Calculated properties

Pb3SnCd2Te6 in P3m1 was studied in PET-OMat-S (machine-learned potential) (remark: without LO-TO splitting), where its top optical phonon equals 123 cm-1.

potassium antimony hexafluoride in Fm-3m (+1.5% uniaxial strain along [001]) was studied in r2SCAN meta-GGA, where its mean electron mass equals 1.08 m_e.

RbNa2Tl3I6 in C2/m was studied in PET-OMAD-S (machine-learned potential), where its volume equals 39.4 Å³/atom.

Li2HgGeS2Se2 in Fmm2 (-2% biaxial strain in the (001) plane) was studied in HSE06 hybrid DFT, where its longest distance from S to its first shell of neighbours equals 2.586 Å and its strain normal to the (001) plane equals 2.390 %.